According to vdW-DF2, MoSi$_{3}$C$_{4}$ (Fmm2) (Aem2 configuration) has a density of states within about 0.4 eV of the Fermi level of 0.212 states/eV per atom, a spin polarisation near the Fermi level of 45.88 % and a largest spin moment on one atom of 1.458 μB.
At the r²SCAN level, La$_{3}$InN$_{2}$ (P6$_{3}$/mmc) shows a volume of 23 Å³ per atom.